Computed values

Calculations on Ta4GaTeSe3S4 [R3m] with HSE06 (remark: doubtful: the cell and its end members may not have kept one structure) yield a ΔH_mix relative to Ta4GaTe4S4 (F-43m) and Ta4GaSe4S4 (F-43m) of -0.888 meV atom⁻¹.